{"formula": "zinc-blende germanium carbide", "sg": "F-43m, no. 216", "case": "(001) plane strained biaxially by +2%, remaining dimensions unchanged", "xc": "PBEsol", "total (electronic + ionic) dielectric constant": 11}
{"formula": "RuWO5", "sg": "I4mm", "case": "on the lattice of SnWO5", "xc": "PBEsol", "nearest-neighbor distance averaged over all atoms [Å]": 1.856, "mean Ru-site bond distance (CN = 5) [Å]": 1.977}
{"formula": "NaBiTe2", "sg": "Fdd2, no. 43", "xc": "LAK", "remark": "doubtful: it includes the strain energy of another functional's geometry", "enthalpy of formation [eV/atom]": -0.5}
{"formula": "Ca2ZrTiO6", "sg": "Pmm2, no. 25", "case": "fixed Pb2ZrTiO6 cell", "xc": "PBE", "mean high-frequency relative permittivity": 4.412, "long-wavelength index of refraction (isotropic average)": 2.100}